r2SCAN+rVV10 gives tetragonal CaSnP [No. 129] an interband ε2 (0.5 eV) of 2.1, an interband ε2 (0.75 eV) of 2.5, an interband ε2 (1 eV) of 6.1, an interband ε2 (1.25 eV) of 11, an interband ε2 (1.5 eV) of 5.5 and an interband ε2 (2 eV) of 7.9.